Compound; Space group; Case; Theory; Remark; Mean density of states in a window of roughly ±0.4 eV centred on E_F [states/eV per atom]
rubidium sodium mercury fluoride Rb₂NaHgF₆; I4/m; Cs at the Rb position (Cs_Rb), 10% Cs doping; DFT-PBEsol; doubtful: the average over energy may be far from the value at the Fermi level itself, and can even change the other way; 0.506
W-Ru compound WRu₂; C2/c; Hf at the W position (Hf_W), sublattice concentration 1/16; DFT-PBEsol; -; 0.803